Computed values

Within PBEsol, magnesium hafnate (10-11) in #148 (4.4 Å thick) is found to have an electron affinity (EA) of 1.60 eV.

Within vdW-DF-C09, a two-dimensional crystal of rhombohedral chromium trichloride (N = 2 layers) is found to have an electron affinity (EA) of 4.74 eV.

Within HLE17, BaAg2GeS4 (001) in #23 (11.9 Å thick) is found to have an electron affinity (EA) of 4.39 eV.

Within r2SCAN+rVV10, a two-dimensional crystal of AsP5 in #8 (number of layers: 1) (remark: doubtful) is found to have an electron affinity (EA) of 4.14 eV.

A two-dimensional crystal of PbZnSe2 in #186 (number of layers: 1) was studied in HSE06 (remark: doubtful), where its electron affinity (EA) equals 2.23 eV.

Within r2SCAN+D3(BJ)+SOC, CsSnFBr2 (010) in #11 (10.9 Å thick) is found to have an electron affinity (EA) of 2.56 eV.

A two-dimensional crystal of HfSn3S5Se3 in #6 (number of layers: 1) was studied in optB88-vdW, where its electron affinity (EA) equals 5.94 eV.

The (10-10) surface of 2H-CuAlO2 in P63/mmc (9.9 Å film) was studied in r2SCAN, where its electron affinity (EA) equals 3.09 eV.

Within HSE06, ordered Sc0.25In0.5Al0.25N (100) in #82 (4.8 Å thick) is found to have an electron affinity (EA) of 3.36 eV.

A sheet of HgGaTeI in P3m1 (3 layers) was studied in r2SCAN+rVV10 (remark: doubtful), where its electron affinity (EA) equals 3.74 eV.

RbK2NbO4 (100) in #121 (14.8 Å thick) was studied in HISS, where its electron affinity (EA) equals 1.71 eV.

Gd2ZrO5 (001) in #63 (10.9 Å thick) was studied in HSE06, where its electron affinity (EA) equals 0.96 eV.